First-principles data

formula, symmetry, system, method, remark, result
P on Si's site with added H near the interface of SiO2 on Si(001), -, 2.7 Å into the Si from interface 1, TASK, one site in one model; one charge is only metastable; includes a wider rearrangement of the stack; its depth differs with its charge; the same calculation in HSE06 missed its lab check, thermodynamic transition level ε(+2/0) relative to the Si valence band maximum -1.06 eV; thermodynamic transition level ε(+1/0) relative to the Si valence band maximum -2.26 eV
orthorhombic titanium disilicide (TiSi₂), "Cmcm, orthorhombic", "ruthenium diffusion by exchange with a vacancy, on the Ti site, paired with a V_Ti, axes a < c < b, rich limits from the pure elements or spontaneous vacancy formation, competing phases ignored", r2SCAN, this method missed its lab check; an upper bound; diffusion in real samples may be far faster, "activation energy of diffusion with equilibrium vacancies, Ti-rich 6.92 eV; activation energy of diffusion with equilibrium vacancies, Si-rich 5.51 eV"
the reaction Al(Me-amd)(C2H5)2* → Al(Me-amd)(C2H5)* + C2H5* on Al/Ru-terminated RuAl(110), -, "Me-amd: N,N'-dimethylacetamidinate", harmonic transition-state theory on RPBE//rev-vdW-DF2, "the reactant is unbound in this method, so this means little", lg(k_fwd/s⁻¹) at 200 °C 8.4; lg(k_fwd/s⁻¹) at 300 °C 9.2; lg(k_fwd/s⁻¹) at 400 °C 9.7
"Cl-substituted anatase TiO₂(001), with 5.5 O/nm² of the initially bare surface replaced by 2 Cl per O", -, "reaction O(surface) + 2 HCl(g) → 2 Cl(surface) + H2O(g), lateral cell area of 1.28 nm²", HSE06//r2SCAN+rVV10, "not checked against measurements; a rebuilt layer, which a real surface needn't reach; the starting surface has a lower form", "mean energy of reaction for building up this coverage from zero -1.01 eV; avg. reaction energy, initial coverage 3.1 nm⁻², final coverage as stated -0.24 eV"
aluminum nitride (AlN), -, "substitutional iridium on the aluminum site, charge 0, spin 1, about C3v symmetry, nucleus: N with 4 Al at 1.87 to 1.90 Å, 4.79 Å from the atom with the most spin, mean of 6 alike", HSE06, -, a_iso(¹⁴N) 1.25 MHz; ¹⁴N anisotropic hyperfine constant b (A∥ = a + 2b) 0.29 MHz; quadrupolar coupling constant CQ for nitrogen-14 -0.28 MHz; η 0.10; Voronoi atomic spin population ρ 0.009 electrons; s-orbital spin population in the atom's PAW sphere 0.001 electrons
amorphous oxide of Ga and Zn in the atomic ratio 1:1, -, "Zn atom (neighbours O at 2.07, 2.10, 2.10 and 2.27 Å; H at 1.66 Å; nearest metal Ga at 3.04 Å; 1.66 Å from the defect) at interstitial H (charge -1; as H on metal; nearest metals Zn at 1.7 Å, Zn at 1.7 Å, Ga at 3.1 Å, Ga at 3.2 Å and Ga at 3.4 Å)", r2SCAN ΔSCF, "not checked against measurements; a learned potential made the glass; usually not the lowest form at this charge; without the cell's charged background, about 0.2 eV higher per unit of positive charge", Zn 2p core-level binding energy shift relative to the Zn average in the defect-free film -0.40 eV
gaseous GaH2(OH), -, name: dihydrido(hydroxo)gallium, binary-encounter-Bethe (BEB) theory on G0W0 levels//ωB97X-D3(BJ), not checked against measurements, Maxwellian-averaged ionization rate coefficient at an electron temperature of 2 eV 9.5e-17 m³/s; Maxwellian-averaged ionization rate coefficient at an electron temperature of 3 eV 9.3e-16 m³/s; Maxwellian-averaged ionization rate coefficient at an electron temperature of 5 eV 6.8e-15 m³/s; Maxwellian-averaged ionization rate coefficient at an electron temperature of 10 eV 3.7e-14 m³/s
pristine Rh(111), -, "surface Rh atom (bonded to H and 9 Rh; level with the adsorbate-free surface's top heavy atom; one of 2 alike) beside the adsorbed product of the step Me* → CH2* + H* (earlier: Me is adsorbed alone), surface coverage 1.01 nm⁻²", PBEsol ΔSCF on r2SCAN+rVV10 geometries, the product may have lower forms, "Rh 3d5/2 binding energy (referenced to the Fermi level, calibrated to one measured line) 306.81 eV; rhodium 3d5/2 core-electron binding energy shift (ΔCEBE) from the same level in the substrate -0.41 eV"
WO₂Cl₂* on Si-terminated tetragonal WSi₂(112) with H* preadsorbed at 7.2 nm⁻², -, simulation cell of 1.24 nm² in the surface plane, rev-vdW-DF2, "the layer rearranges into a higher form than its reference, and a lower one may exist", minimum W-W bond length between adsorbate and surface 2.54 angstrom; shortest W–Si bond length between adsorbate and surface 2.70 angstrom; shortest O–Si bond length between adsorbate and surface 1.67 angstrom; maximum W–Cl bond distance in the adsorbate 2.35 angstrom; maximum W–O bond distance in the adsorbate 1.96 angstrom
hydroxylated m-HfO₂(-111) slab with 2.3 singly coordinated and 2.3 bridge-bonded OH groups per nm² of surface, -, "surface Hf atom (bonded to 6 O, and to O of the adsorbate; 1.8 Å below the adsorbate-free surface's top heavy atom; one of 2 alike) beside reacted 2,2,6,6-tetramethyl-3,5-heptanedione (enol) (split into C11H19O2 (on Hf) and H (on O)), surface coverage 0.57 nm⁻²", r2SCAN on r2SCAN+rVV10 geometries, other products may be lower, atoms-in-molecules (AIM) charge on Hf in the ground state 2.68 e; atoms-in-molecules (AIM) charge on Hf with the core vacancy present and its charge counted 2.83 e
amorphous oxide of In and Zn in the atomic ratio 2:1, -, "In atom (with a share of the trapped electrons; neighbours O at 2.08, 2.41, 2.41 and 2.45 Å; nearest metal In at 3.04 Å; 1.54 Å from the defect) at an O vacancy with one H 2.7 Å away (charge -1; as H on metal; the missing O was bonded to 3 In and 1 Zn; the metals nearest to the vacant site are In at 1.5 Å, In at 2.1 Å, Zn at 2.2 Å, In at 2.4 Å and In at 3.7 Å)", HSE06 ΔSCF on r2SCAN geometries, "not checked against measurements; a learned potential made the glass; it may ionize in a larger cell; metals trap two of the electrons, and in HSE06 such forms are almost never as stable as charge +1; without the cell's charged background, about 0.2 eV higher per unit of positive charge", In 3d core-level binding energy shift relative to the In average in the defect-free film -0.48 eV
gaseous TiCl3, -, name: titanium trichloride, binary-encounter-Bethe (BEB) theory on Hartree-Fock orbitals with an ωB97M-V threshold, not checked against measurements, 10 eV total electron ionisation (EI) cross-section 0.0257 Å²; 12 eV total electron ionisation (EI) cross-section 0.125 Å²; 15 eV total electron ionisation (EI) cross-section 1.19 Å²; 20 eV total electron ionisation (EI) cross-section 4.32 Å²
β2(2×4) reconstruction of otherwise bare GaAs(001), -, "reaction PH3(g) + CH3* → PH2* + CH4(g) (exchange with a surface group; the molecule's H atom bonds to the surface group's C atom, and the rest of the molecule stays on the surface) at a surface Ga atom at the trench's edge, neighbouring As site occupied by H, cell area 2.55 nm²", HSE06-D3(BJ)//r2SCAN+rVV10, not checked against measurements, "net reaction energy including product desorption, from separated reactants to separated products -0.30 eV; energy change from the separated reactants to the separated products, at the energetically preferred site found -0.83 eV; reaction energy ΔE, separated reactants → adsorbed products (before desorption) -0.57 eV; E_des (product) 0.27 eV"
gas-phase ion-pair formation e⁻ + Zr(SiMe3)(OMe)3 → Zr(SiMe3)(OMe)2⁺ (rearranged) + OCH3⁻ + e⁻, -, -, B2GP-PLYP-D3(BJ)//ωB97X-D3(BJ), not checked against measurements, thermodynamic threshold (T = 0 K) 9.03 eV
2H-MoS2, P63/mmc, "Cl on S's site next to N on S's site, 2H polytype, at the measured lattice, charge -1, Cs symmetry, atom: the defect's N, with 3 Mo as neighbours", r2SCAN, -, "Einstein wavenumber ν̃_E in the stiffest direction with the remaining atoms held fixed 583 cm^-1; ν̃_E (intermediate-stiffness axis, all other atoms fixed) 561 cm^-1; Einstein-oscillator wavenumber ν̃_E for one atom vibrating along its axis of smallest force constant in an otherwise rigid lattice 517 cm^-1"
the reaction cyclo[C(O)CH2CH2CCHCH2CH2CH]* + O* → cyclo[C(O)CCH2CH2CHCCH2CH2]* + OH* on Pt(111), -, -, optB88-vdW//rev-vdW-DF2, the same calculation in rev-vdW-DF2 missed its lab check, activation barrier from reactants adsorbed at infinite separation 1.05 eV